PBEsol predicts that the (010) face of Y₂ScGaN₄ (#8) (4.9 Å slab) has a surface energy per unit area of 2.4 J/m2.
PET-MAD-S 1.6 (machine-learned potential) predicts that a sheet of Ga₆Te₂SSe₃ has an in-plane ⟨Y_2D⟩ of 67.74 N/m.
LDA gives a Hf-for-Nb substitution (next to 12 Co and 4 Nb) in ordered Ta₀.₂₅Nb₀.₇₅Co₂ (#115) (1 out of 6) a unit cell dimension a of 4.671 angstrom, a cell length c of 6.607 angstrom, an average distance from the dopant site to its 16 nearest neighbors of 2.794 angstrom and an atomic volume change ΔΩ/Ω_0 of 0.725 %.
HSEsol predicts that the (100) surface of BaZnOS (Cmcm) (5.9 Å film) has an electron affinity (EA) of 2.2 eV.
r2SCAN+D3(BJ) predicts that the (112̄0) face of InAlAsBi (#160) (20.1 Å slab) has a calculated energy band gap of 0.5 eV.
PBEsol gives a Ni-for-Pt substitution in Pt₂Ga₃ (#164) (1 out of 12) a unit cell dimension a of 4.213 angstrom, a cell length c of 5.222 angstrom, an average distance from the dopant site to its 11 nearest neighbors of 2.634 angstrom and an atomic volume change ΔΩ/Ω_0 of -1.270 %.
PBE predicts that Ga₂AlAs₃ (#8) has a unit cell dimension a of 7.048 angstrom, a b lattice parameter of 12.21 angstrom and a cell length c of 4.076 angstrom.
r²SCAN gives the (100) surface of NbCrN (P4/nmm) (4.5 Å film) (remark: doubtful) a vacuum work function of 4.1 eV.
LDA predicts that an In-for-Si substitution (site 1 of 5) in Co₂Ni₂Si₇Ge (#42) (1 out of 14) (remark: doubtful: it includes the strain energy of another functional's geometry) has a ΔE_sub of 1.6 eV.
PBE predicts that LaLu₅ScAlO₁₂ (#8) has a V/N of 14 Å3/atom.
r²SCAN predicts that the (001) face of B20 osmium monosilicide (9.6 Å slab) has a calculated energy band gap of 0.0 eV. Measurements on bulk OsSi (cubic FeSi type, P213) find a band gap of 0.34 eV (300 K).
LDA predicts that VCoSi (#216) has a harmonic mean of the directional hole effective masses of 0.620 m₀.
r²SCAN predicts that Y₃Pd₄ (#148) has an average DOS within approximately ±0.4 eV of the Fermi level of 0.489 states/eV per atom.
PBE gives the (112̄0) face of O3-type sodium chromium disulfide (3.5 Å slab) a vacuum work function of 3.7 eV.
PBE gives the (110) face of B1 quicklime (6.8 Å slab) an electron affinity (EA) of 1.5 eV. In the lab, CaO (Fm-3m) shows an electron affinity of 0.8 eV (approximate).
PBE gives a neutral Mo vacancy in C14 Be2Mo (P63/mmc) (36-atom cell) an average DOS within approximately ±0.4 eV of the Fermi level of 0.311 states/eV per atom.
PBEsol gives Cu₃Sn (#194) an average DOS within approximately ±0.4 eV of the Fermi level of 0.264 states/eV per atom.
PBE gives the (10-11) surface of alpha-Zr (P63/mmc) (14.8 Å film) a vacuum work function of 3.9 eV. Experiment gives Zr (P63/mmc) a work function of 4.13 eV (compact iodide-process wire after prolonged annealing, thermionic emission).
PBEsol predicts that a neutral N vacancy in In3NPAs (Imm2) (30-atom cell) has a mean outward relaxation of the nearest neighbours around the defect of 0.049 angstrom and a greatest distance moved by any host atom of 0.266 angstrom.
LDA predicts that the (10-10) surface of CdS (P63/mmc) (9.9 Å film) has a surface energy per unit area of 0.7 J/m2.
PBEsol gives the (110) face of bcc indium (16.2 Å slab) (remark: doubtful: it includes the strain energy of another functional's geometry) a surface energy per unit area of 0.5 J/m2. When In (I4/mmm) is measured, the mean surface energy is 0.6 J/m².
LDA gives cubic zirconium monocarbide an average DOS within approximately ±0.2 eV of the Fermi level of 0.157 states/eV per atom and an average band velocity magnitude at E_F of 5.543 10⁵ m/s.
LDA predicts that Cs2CdHgCl6 (Fm-3m) has an enthalpy of formation of -1.5 eV/atom.
PBEsol gives Pd substituting for Si (site 1 of 2) in HfZrSi2O8 (Cm) (1 in 6) a unit cell dimension a of 12.21 angstrom, a b lattice parameter of 3.777 angstrom, a cell length c of 6.490 angstrom, an average distance from the dopant site to its 6 nearest neighbors of 1.968 angstrom and an atomic volume change ΔΩ/Ω_0 of 2.532 %.